Calculated properties

We ran r2SCAN+rVV10 with HSE06 band edges on the point defect V_{Br} in rhombohedral indium bromide InBr₃ in R-3 (under the most favorable growth conditions for the defect) and found that its E_f(q = +1, EF = E_VBM) is -1.50 eV, its E_f(q = 0, EF = E_VBM) is 1.39 eV, its E_f(q = -1, EF = E_VBM) is 4.02 eV, its E_f(q = -2, EF = E_VBM) is 8.00 eV and its E_f(q = -3, EF = E_VBM) is 12.29 eV.

When the point defect V_{Ga} in tetragonal Ga₂TeSe₄ in I4/m (under the most favorable growth conditions for the defect) is calculated with r2SCAN+rVV10 with HSE06 band edges (remark: further charges may be stable), the E_f(q = -3, EF = E_VBM) is 3.68 eV.